Simulation summary

Crystal	System	Functional	Remark	Energy of the transition state with respect to the separated reactants [eV]	ΔE‡ (from the adsorbed state) [eV]	ETS(inhibited) − ETS(uninhibited), each at its best site [eV]
a-SiO2 with a surface OH coverage of 4.1 per nm²	reaction O-H* + Ru(tmm)(CO)3 → O-Ru(CO)3(tmm·H)* (Ru(tmm)(CO)3 = tricarbonyl(trimethylenemethane)ruthenium) at a full inhibitor layer of butyltrihydroxysilane (bound by Si(nBu)(OH)3 + H* → SiC4H11O2* + H2O; 2.8 per nm²), cell footprint 1.45 nm²	r2SCAN+rVV10	not checked against measurements; from a constrained structure, not a true saddle; one patch of a glass that a learned potential made; the slab has a lower form; the true top may be higher	0.01	0.69	-0.16